Q: What does HSE06@PBE give for rock-salt rubidium bromide (Fm3̄m, no. 225) (1.5 GPa)?
A: The theoretical band gap is 5.70 eV.
As measured, RbBr (rocksalt, Fm-3m) at ambient pressure has a band gap of 7.4 eV.

Task: estimate the r2SCAN result for AlB2-type titanium diboride (P6/mmm, no. 191).
Answer: phonon-limited resistivity at 300 K 6.9 μΩ cm
In the lab, it shows a resistivity of 9 μΩ cm (298 K, probably sintered sample).